Simulation summary

[r²SCAN+rVV10] tetragonal GeSe₂ [I4̄2d], substitutional tin impurity at the germanium site, 1 out of 10: substitution energy = -0.2 eV
[AM05] monoclinic Cu₃In₂GaSe₆ [C2], substitutional cadmium impurity at the copper site (site 2 of 4), 1 out of 6 (remark: doubtful: it includes the strain energy of another functional's geometry): substitution energy = 0.0 eV
[DFT-HSE06] orthorhombic ordered Hf₀.₂₅Zr₀.₅Ti₁.₂₅N [Pmm2], substitutional oxygen impurity at the nitrogen site (next to 1 Hf and 5 Ti), 1 out of 12: substitution energy = -1.4 eV
[PET-OMat-S (machine-learned potential)] L12 VPt₃, substitutional titanium impurity at the vanadium site, 1 out of 8: substitution energy = -1.6 eV